Within PBEsol, hexagonal intermetallic LaAuSn (P6₃mc) is found to have a min. optical phonon freq. at Γ (imag. as negative) of 56.40 cm⁻¹. Within PBEsol, tetragonal intermetallic MgMoRu₂ (P4/mmm) is found to have a formation energy from the elements of -0.02 eV/atom. Within HSE06, monoclinic ordered Cd₀.₅Hg₀.₅S (Cm) is found to have an average nearest-neighbor distance at the 4-coordinate Cd site of 2.549 Å. trigonal GaB₂As₃ (P3m1) (on the lattice of GaB2P3) was studied in HSE12 (remark: doubtful), where its calculated Eg equals 0.36 eV.